First-principles data

| formula | case | functional | remark | result |
|---|---|---|---|---|
| Lu5Si3 on InAs(110) | - | r²SCAN with HSE06 band edges | this method failed its lab check | electron barrier -0.58 eV; hole barrier 0.83 eV |
| monoclinic Nb₂Se₃(101̄) grown on orthorhombic perovskite SrNbO₃(100) | - | r²SCAN+rVV10 | - | work of separation 1.20 J/m²; shortest distance across 2.63 Å; contact potential 2.53 eV |
| ZnTe/GaSb₀.₇₅P₀.₂₅ heterostructure, pseudomorphic on InAs(110) | - | HSE06 with spin–orbit coupling | this method failed a lab check: barrier for electrons | electron barrier from the first layer into the second -0.943 eV |
| tetragonal TeO₂(101) on top of SiC(110) (F4̄3m) | - | r²SCAN+rVV10 with HSE06 band edges | - | valence offset (film less substrate) -1.30 eV; conduction offset (film less substrate) 0.60 eV |
| CoSi2 on Ga2AsP(001) | - | DFT-r2SCAN | - | interface energy 1.34 J/m² |
| crystalline Ta3Ir on amorphous ZrO2 with 7 O/nm² between them | - | DFT-r2SCAN | a learned potential made the glass; this method failed its lab check | effective work function 4.096 eV |
| chalcopyrite MgGeAs₂(110) on top of chalcopyrite MgGeP₂(110) | - | r²SCAN+rVV10 | not checked against measurements | valence offset (film less substrate) 0.40 eV; conduction offset (film less substrate) -0.07 eV |
| R-3m NaInS2(10-14) on Fm-3m Mg2Ge(111) | - | r²SCAN+rVV10 with HSE06 band edges | - | valence offset (film less substrate) -2.41 eV; conduction offset (film less substrate) -0.02 eV |
| film of ZrH on 3C-SiC(001) | - | r²SCAN with HSE06 band edges | this method failed its lab check | electron barrier 0.32 eV; hole barrier 1.90 eV |
| Zn₀.₈₁₂₅Cd₀.₁₈₇₅S₀.₂₅Se₀.₇₅/Ge₀.₈₇₅Si₀.₁₂₅ heterostructure, pseudomorphic on GaAs(110) | - | HSE06 with spin–orbit coupling | this method failed a lab check: barrier for electrons | electron barrier from the first layer into the second 0.068 eV |
| I-42d SiO2(100) on F-43m TiNiSn(110) | - | r²SCAN+rVV10 with HSE06 band edges | - | valence offset (film less substrate) -4.23 eV; conduction offset (film less substrate) 3.00 eV |
| As in place of Si at the interface of PtSi(110) on Si(111) | 1.3×10¹⁴ per cm² | DFT-r2SCAN | a nearly equal site gives another shift; the Fermi level reaches a band edge; an idealized interface; this method failed its lab check | electron barrier 0.03 eV; hole barrier 0.74 eV |